Calculated properties

| compound | space group | system | theory | remark | result |
|---|---|---|---|---|---|
| Al₃Sc (scandium trialuminide) | Pm3̄m | Cu3Au-type (L1_2) structure, compressive loading along [111], other stress components fully relaxed | PBEsol | - | true stress in compression at 0.8% strain 1.56 GPa; true stress in compression at 2% strain 3.99 GPa; true stress in compression at 4% strain 8.23 GPa; true stress in compression at 6% strain 12.8 GPa; true stress in compression at 8% strain 17.8 GPa; true stress in compression at 10% strain 23.4 GPa |
| SiC (silicon carbide) | F4̄3m | [110] compression with full transverse and shear relaxation | RPBE | - | true stress in compression at 12% strain 73.0 GPa |
| Ga2O3 | C2/m | β-gallia-type structure, axes b < c < a, β = 104°, in compression along [001], other stresses relaxed | r2SCAN | past the first instability in r2SCAN | true stress in compression at 24% strain 91.8 GPa; true stress in compression at 24.2% strain 93.7 GPa; true stress in compression at 24.5% strain 93.7 GPa; true stress in compression at 25% strain 93.2 GPa; true stress in compression at 25.5% strain 88.1 GPa; true stress in compression at 26% strain 77.1 GPa |